Relaxed structures from a DFT study of the reaction Al(CH3)2Cl* → Al(CH3)2* + Cl* on Al-terminated θ-CuAl2(001) precovered with 6.8 I per nm²

They can include metastable forms and reference structures, such as a clean host or a free molecule. Learned potentials proposed many of the starting structures, and made any amorphous part.

A slab (Al64Cu24I10), relaxed in rev-vdW-DF2 with the first 48 atoms held:
98
Lattice="12.0884 0 0 0 12.0884 0 0 0 27.5" pbc="T T F"
Al 3.979 0.957 6
Al 10.023 0.957 6
Al 0.957 2.065 6
Al 7.001 2.065 6
Al 5.088 3.979 6
Al 11.132 3.979 6
Al 2.065 5.088 6
Al 8.11 5.088 6
Al 3.979 7.001 6
Al 10.023 7.001 6
Al 0.957 8.11 6
Al 7.001 8.11 6
Al 5.088 10.023 6
Al 11.132 10.023 6
Al 2.065 11.132 6
Al 8.11 11.132 6
Cu 0 0 7.218
Cu 6.044 0 7.218
Cu 3.022 3.022 7.218
Cu 9.066 3.022 7.218
Cu 0 6.044 7.218
Cu 6.044 6.044 7.218
Cu 3.022 9.066 7.218
Cu 9.066 9.066 7.218
Al 2.065 0.957 8.435
Al 8.11 0.957 8.435
Al 5.088 2.065 8.435
Al 11.132 2.065 8.435
Al 0.957 3.979 8.435
Al 7.001 3.979 8.435
Al 3.979 5.088 8.435
Al 10.023 5.088 8.435
Al 2.065 7.001 8.435
Al 8.11 7.001 8.435
Al 5.088 8.11 8.435
Al 11.132 8.11 8.435
Al 0.957 10.023 8.435
Al 7.001 10.023 8.435
Al 3.979 11.132 8.435
Al 10.023 11.132 8.435
Cu 0 0 9.653
Cu 6.044 0 9.653
Cu 3.022 3.022 9.653
Cu 9.066 3.022 9.653
Cu 0 6.044 9.653
Cu 6.044 6.044 9.653
Cu 3.022 9.066 9.653
Cu 9.066 9.066 9.653
Al 0.917 2.114 10.709
Al 9.935 6.932 10.723
Al 3.937 6.963 10.69
Al 10.033 0.979 10.829
Al 6.987 2.089 10.803
Al 5.148 9.949 10.781
Al 2.124 11.205 10.774
Al 8.116 11.179 10.797
Al 3.985 0.987 10.891
Al 5.075 4.004 10.855
Al 11.144 4.011 10.939
Al 8.09 5.033 10.919
Al 2.07 5.091 10.864
Al 0.933 8.11 10.862
Al 11.091 10.014 10.88
Al 6.994 8.045 10.957
Cu 0.002 0.04 12.066
Cu 6.036 0 12.117
Cu 3.007 3.057 12.102
Cu 0.053 6.071 12.124
Cu 2.988 9.035 12.092
Cu 8.939 9.106 12.147
Cu 9.139 3.021 12.19
Cu 6.126 5.962 12.245
Al 0.972 10.084 12.984
Al 5.234 2.256 13.059
Al 10.874 7.913 13.112
Al 4.103 10.971 13.13
Al 9.986 11.238 13.12
Al 4.644 7.594 13.209
Al 8.021 1.097 13.314
Al 1.604 1.431 13.268
Al 0.877 4.032 13.327
Al 10.064 5.117 13.335
Al 3.95 4.965 13.415
Al 1.994 7.038 13.429
Al 10.999 1.887 13.451
Al 7.23 4.04 13.51
Al 8.169 7.038 13.45
Al 7.297 10.456 13.512
I 2.863 0.123 15.243
I 5.325 9.234 15.172
I 11.421 9.7 15.167
I 11.544 4.92 15.616
I 7.387 0.087 15.797
I 3.772 4.006 15.844
I 11.072 1.225 15.991
I 7.699 3.965 16.037
I 2.119 7.602 16.011
I 8.419 7.676 16.012
